Calculations on the (001) surface of PdAu2Al6 [Immm] (12.6 Å film) with GGA-PBEsol yield a γ_surf of 1.30 J/m^2.
Calculations on Mg₂NiO₃ [P3̄m1] with GGA-PBEsol yield an average volume per atom of 9.2 A^3/atom.
With r²SCAN, we obtain for neutral Oᵢ in Zr₈C₃N₂ [C2/m] (26-atom supercell) an electronic DOS in a window of about ±0.4 eV centered on the Fermi energy of 0.354 states/eV per atom.
Calculations on Hg₃PbTe₄ [Pm3̄m] with PET-OMat-S (machine-learned potential) yield an average volume per atom of 30.9 A^3/atom.